DFT results

rev-vdW-DF2 gives the band of the rock of SiH2 bonded to two Si (mixed with the rock of GeH2 bonded to two Si; one mode per cell) at the reacting site before the step H* + H* → H2(g) (with one atom from each of two neighbouring top atoms that aren't dimerised (SiH-H and GeH-H); each site atom also has an outer H) on Si(001)-(2×1):H surface (cell covering 2.4 square nanometres) (remark: less sure, as it couples to atoms that were held) a harmonic wavenumber of 400 cm-1.

DFT (PBEsol) gives the band of the O-H stretch of OH bonded to Mo (one mode per cell) at the reacting site after the step O-MoCl4* + H2O + H2O → O-MoCl3(OH)* + HCl + H2O (earlier: MoCl5 binds at O-H and loses Cl as HCl) on low-cristobalite SiO<sub>2</sub>(101) (single-silanol coverage: 4.9 nm⁻²) (cell covering 1.6 square nanometres) (remark: such values missed their lab check in r2SCAN+rVV10; the product may have lower forms) a harmonic wavenumber of 3544 cm-1.

r2SCAN+rVV10 gives a loss peak (mostly the N-H stretch of hydrogen-bonded NH2 bonded to two Si; the higher in wavenumber of 2 such) in the infrared difference spectrum (after less before, reacting groups only, field normal to the surface, 20 cm-1 line width) of the step N-MoCl4* + NH3 → N-MoCl3(NH2)* + HCl (earlier: MoCl5 binds at N-H and loses Cl as HCl; one surface proton had also moved) on (0001) surface of β-Si<sub>3</sub>N<sub>4</sub> bearing 6.0 NH<sub>2</sub> and 6.0 NH per square nanometer (cell covering 1.5 square nanometres) (remark: such values missed their lab check in r2SCAN+rVV10; the product may have lower forms) a harmonic wavenumber of 3193 cm-1.